Calculated properties

Mg3Rh4Al [#123] | DFT-PBEsol | formation energy from the elements -0.59 eV/atom
BaPtN [#131] | MS-B86bl (remark: doubtful: it includes the strain energy of another functional's geometry) | formation energy from the elements -0.52 eV/atom
MgScInSi [#47] | OFR2 | formation energy from the elements -0.31 eV/atom
Ca3BeN2O [#123] | DFT-HSE06 | formation energy from the elements -1.54 eV/atom
HfNbAsP [#186] | DFT-r2SCAN | formation energy from the elements -1.07 eV/atom
BaCuO4 [#2] | DFT (LDA) | formation energy from the elements -1.50 eV/atom
ZnS [#180] | r²SCAN+rVV10 | formation energy from the elements -0.86 eV/atom [observed: ZnS (sphalerite, F-43m): formation enthalpy = -202.9 kJ/mol (298 K)]
TaZrC2 [#160] | RPA@r²SCAN (remark: doubtful: it includes the strain energy of another functional's geometry) | formation energy from the elements -0.63 eV/atom
Ta4Al [#87] | DFT-HSE06 | formation energy from the elements -0.12 eV/atom [observed: Ta4Al (phase not stated): formation enthalpy = -43.5 kJ/mol (298 K, Knudsen effusion mass spectrometry)]
RbKIn2PbSn [#44] | DFT-r2SCAN | formation energy from the elements -0.31 eV/atom
RhAu3 [#221] | RPA@PBEsol (remark: doubtful: it includes the strain energy of another functional's geometry) | formation energy from the elements 0.16 eV/atom
LaPdTe [#187] | rev-vdW-DF2 | formation energy from the elements -1.09 eV/atom